- α-cristobalite SiO2(101) with 4.9 single silanols per nm², reaction O-GeMe3* + O3 → O-GeMe2(OOOMe)* (oxidant's insertion; following O-H* + GeMe4 → O-GeMe3* + CH4; the grafted Ge is bonded to one O of the surface), 1.63 nm² cell: transition-state theory on rev-vdW-DF2//r²SCAN+rVV10 (remark: not checked against measurements; one determinant describes ozone poorly) log10 k (s⁻¹) for barrier crossing from the adsorbed state, 300 °C 2.9, log10 k (s⁻¹) for barrier crossing from the adsorbed state, 400 °C 4.2